DFT results

| crystal | symmetry | system | theory | result | observed |
|---|---|---|---|---|---|
| elpasolite Br6Cs2LuNa | Fm-3m | - | DFT (PBEsol) | calculated band gap 4.4 eV | - |
| InGaZnO4 | R3m | -4.5% uniaxial strain along [11-20] | r2SCAN meta-GGA | lattice constant a 3.322 Å; lattice constant c 26.06 Å; density 6.496 g/cm³; mean distance to the nearest neighbour 1.971 Å; shortest distance from O to its first shell of neighbours 1.882 Å; longest distance from O to its first shell of neighbours 2.214 Å | InGaZnO4 (R-3m): density 6.1 g/cm³ (single crystal, epitaxial film, X-ray reflectivity) |